DFT results

Formula, System, Functional, Remark, Partial charge of the reacting Si atom at the transition state from Bader analysis [e], Partial charge of the reacting O atom at the transition state from Bader analysis [e], Partial charge of the reacting S atom at the transition state from Bader analysis [e], Partial charge of the reacting H atom at the transition state from Bader analysis [e]
a-SiO2 (4.1 OH/nm²), "reaction EtSH → SEt* + H* (by S-H scission, opening one of the surface's Si-O bonds; EtSH = ethanethiol), 1.45 nm² cell", r2SCAN+rVV10, one patch of a glass that a learned potential made; the slab has a lower form, 3.26, -1.56, -0.59, 0.51